DFT results

1. bare buckled-dimer Si(100)-p(2×2) surface, band of the symmetric C-H stretch of CH3 bonded to C (4 modes per cell) at the reacting site after the step Hf(NEtMe)4 → Hf(NEtMe)3* + NEtMe*, 1.2 nm² cell: rev-vdW-DF2 (remark: not checked against measurements; the product may have lower forms) infrared intensity (per cell, field normal to the surface) 19 km/mol